DFT results

Within PBE+D3(BJ), MoNbS₄ (P6̄m2) (ε_biaxial = -1.2%, strain plane (0001)) is found to have a N(E) within ~0.4 eV of EF of 0.363 states/eV per atom. A neutral Ti monovacancy (VTi) (site 3 of 3) in Ti₃MoAl₈ (Amm2) (36-atom supercell) was studied in GGA-PBEsol, where its N(E) within ~0.4 eV of EF equals 0.513 states/eV per atom. Within Stillinger-Weber (force field), CdHgSTe (P3m1) (remark: without LO-TO splitting) is found to have a highest-frequency Γ mode without LO–TO splitting of 328 cm⁻¹. Within GGA-PBEsol, CaMg₉FeCo (P6̄m2) is found to have a N(E) within ~0.4 eV of EF of 0.763 states/eV per atom, a spin polarization near EF of -17.46 % and a max. atomic spin moment ms of 2.441 Bohr magnetons.